N2H4* → NH2NH* + H* on Cp-precovered Ru(0001) (1.9 Cp/nm²), surface cell area 1.59 nm² by harmonic transition-state theory on rev-vdW-DF2 (remark: this method missed its lab check on clean surfaces' barriers; any barrier to entering the layer is left out) => common logarithm of the reaction probability per surface collision from the gas phase at 300 °C, layer blocking not included 0.0
loss of one H atom from adsorbed H2O to the Mo(110) surface, leaving OH* and H*, at an oxygen precoverage of 15.2 atoms per nm², surface cell area 1.12 nm² by harmonic transition-state theory on RPBE//rev-vdW-DF2 (remark: the barrier may be too high, as the path starts above the reactants' lowest state; the surface itself rearranges; the layer rearranges into a higher form than its reference, and a lower one may exist) => common logarithm of the reaction probability per surface collision from the gas phase at 300 °C, layer blocking not included -34.3